Computed values

At the HISS level, the (001) facet of tetragonal SnGe2 (I4_1/amd, #141) (H-terminated 13.5 Å slab) (remark: doubtful: this k-mesh is coarse for a metal) shows an E_vac − E_CBM of 3.83 eV.

According to r2SCAN+D3(BJ)-ATM, the (11-20) facet of trigonal CsCdTlCl6 (P312, #149) (10.2 Å thick film) has an E_vac − E_CBM of 5.17 eV.

According to mBEEF, the (11-20) surface of GeSi5C2 (P3m1) (6.7 Å film) has an E_vac − E_CBM of 4.71 eV.

At the PBEsol+D3 level, the Se(Te)^{×} defect (site 1 of 3) in a sheet of InGa5Te3Se3 (cell size N_atoms = 36) shows an E_vac − E_CBM of 3.74 eV.

According to LDA, a two-dimensional structure of rhombohedral Na2ZrCl6 (R-3, #148) (3-layer) has an E_vac − E_CBM of 4.62 eV.

At the HSE06 level, the (11-20) facet of hexagonal SrCuSb (P6_3/mmc, #194) (6.7 Å thick film) shows an E_vac − E_CBM of 3.20 eV.

At the HSE06 level, the (11-20) facet of rhombohedral MgHfAs2 (R-3m, #166) (11.4 Å thick film) shows an E_vac − E_CBM of 4.24 eV.

According to mBEEF, the (010) facet of orthorhombic FrZnI3 (Cmc2_1, #36) (7.4 Å thick film) has an E_vac − E_CBM of 2.46 eV.